Simulation summary

thorium monosilicide (ThSi) in P63/mmc, V_Si^{×} center, supercell of 32 atoms, under silicon-rich conditions by r2SCAN+SOC (remark: doubtful: it includes the strain energy of another functional's geometry) => formation enthalpy 2.08 eV
Sn4S5Se3 in Pm, neutral Se vacancy (site 2 of 3), 24-atom cell, from the pure elements by PBEsol+D3(BJ) (remark: doubtful: it includes the strain energy of another functional's geometry) => formation enthalpy 1.55 eV
ZnHgSeTe in R3m, Hg_i^{×} center, supercell size: 28 atoms, reference: pure elements by PET-OMAD-S+D3(BJ) (machine-learned potential) => formation enthalpy 1.46 eV
ordered AlP0.5As0.5 in P-4m2, V_Al^{×} center, supercell size: 32 atoms, reference: pure elements by PBE+D3 (remark: doubtful: it includes the strain energy of another functional's geometry) => formation enthalpy 4.57 eV
TiMoN2 in Pmm2, V_N^{×} center (next to 4 Mo and 2 Ti), supercell size: 32 atoms, reference: pure elements by r²SCAN => formation enthalpy 4.07 eV
Al4SnO8 in C2/m, V_O^{×} center (next to 1 Al), supercell size: 26 atoms, reference: pure elements by GGA-PBEsol => formation enthalpy 4.89 eV
ordered PbS0.5Se0.5 in R-3m, Se_Pb^{×} center, supercell size: 28 atoms, reference: pure elements by LDA (remark: doubtful: it includes the strain energy of another functional's geometry) => formation enthalpy 2.21 eV
caesium dichloroiodide (CsICl2) in R-3m, Cl_I^{×} center, supercell size: 32 atoms, reference: pure elements by PBE+D4 (remark: doubtful: it includes the strain energy of another functional's geometry) => formation enthalpy 0.49 eV